{"formula": "KTaO3", "sg": "Pm-3m", "case": "-4.5% uniaxial strain along [111]", "xc": "rVV10", "strain energy Es [meV atom⁻¹]": 21.90, "longitudinal stress in uniaxial tension (+) or compression (−) [GPa]": -11.81}
{"formula": "SnSi₇", "sg": "Pm, No. 6", "case": "(100) in-plane biaxial strain of +1.5%", "xc": "AM05", "strain energy Es [meV atom⁻¹]": 5.768, "mean in-plane normal stress in the tension-positive convention [GPa]": 2.830}
{"formula": "CoNiSi₄", "sg": "P4/mmm, No. 123", "case": "(001) in-plane biaxial strain of -2%", "xc": "PET-MAD-S 1.6 (machine-learned potential)", "strain energy Es [meV atom⁻¹]": 7.918, "mean in-plane normal stress in the tension-positive convention [GPa]": -5.181}
{"formula": "Ga2AlAsSb2", "sg": "P3m1", "case": "+1% biaxial strain in the (0001) plane", "xc": "WC", "strain energy Es [meV atom⁻¹]": 2.013, "mean in-plane normal stress in the tension-positive convention [GPa]": 1.186}
{"formula": "GaSe", "case": "two-dimensional structure, +1.5% uniaxial strain along the shortest lattice vector", "xc": "PET-OMAD-S (machine-learned potential)", "strain energy Es [meV atom⁻¹]": 1.297, "2D uniaxial stress σ (positive in tension) [N/m]": 0.913}
{"formula": "La₃YO₆", "sg": "R-3, No. 148", "case": "(0001) in-plane biaxial strain of -2%", "xc": "GGA-PBE", "strain energy Es [meV atom⁻¹]": 7.070, "mean in-plane normal stress in the tension-positive convention [GPa]": -3.126}
{"formula": "Hf₂Zr₃C₅", "sg": "R-3m, No. 166", "case": "under uniaxial strain of -1.5% in the [1-100] direction", "xc": "PET-OMAD-S (machine-learned potential)", "strain energy Es [meV atom⁻¹]": 2.973, "longitudinal stress in uniaxial tension (+) or compression (−) [GPa]": -5.112}
{"formula": "orthorhombic BaCl₂", "case": "(100) in-plane biaxial strain of +0.75%", "xc": "GGA-PBEsol", "strain energy Es [meV atom⁻¹]": 0.506, "mean in-plane normal stress in the tension-positive convention [GPa]": 0.409}
{"formula": "HfZr3O8", "sg": "I-42m", "case": "+2.25% biaxial strain in the (001) plane, other dimensions held", "xc": "GGA-PBE", "strain energy Es [meV atom⁻¹]": 18.78, "mean in-plane normal stress in the tension-positive convention [GPa]": 11.37}
{"formula": "Zn₆S₅Te", "sg": "Cm, No. 8", "case": "uniaxially strained by +2% along [100], zero transverse strain", "xc": "Stillinger-Weber (force field)", "strain energy Es [meV atom⁻¹]": 3.243, "longitudinal stress in uniaxial tension (+) or compression (−) [GPa]": 2.381}
{"formula": "LaIn₂Sn", "sg": "P4/mmm, No. 123", "case": "(110) in-plane biaxial strain of +1%", "xc": "MACE-MPA-0 (machine-learned potential)", "strain energy Es [meV atom⁻¹]": 1.582, "mean in-plane normal stress in the tension-positive convention [GPa]": 0.908}
{"formula": "OsSe₂", "sg": "Pa-3, No. 205", "case": "(001) in-plane biaxial strain of -1.2%", "xc": "MACE-MPA-0 (machine-learned potential)", "strain energy Es [meV atom⁻¹]": 7.206, "mean in-plane normal stress in the tension-positive convention [GPa]": -5.502}
{"formula": "TaZr2N3", "sg": "I4/mmm", "case": "+4.5% uniaxial strain along [100]", "xc": "r²SCAN", "remark": "doubtful", "strain energy Es [meV atom⁻¹]": 20.31}
{"formula": "TaTiRu₃Co₃", "sg": "P4mm, No. 99", "case": "-3% equibiaxial strain in (001), other strain components zero", "xc": "PET-OMat-S (machine-learned potential)", "strain energy Es [meV atom⁻¹]": 38.29, "mean in-plane normal stress in the tension-positive convention [GPa]": -17.00}
{"formula": "SnSi₂GeO₈", "sg": "C2, No. 5", "case": "under uniaxial strain of +3.6% in the [010] direction", "xc": "PET-OMat-S (machine-learned potential)", "strain energy Es [meV atom⁻¹]": 2.072, "longitudinal stress in uniaxial tension (+) or compression (−) [GPa]": 1.187}
{"formula": "TiN", "case": "(001) in-plane biaxial strain of +2.4%", "xc": "SevenNet-l3i5 (machine-learned potential)", "strain energy Es [meV atom⁻¹]": 17.79, "mean in-plane normal stress in the tension-positive convention [GPa]": 11.99}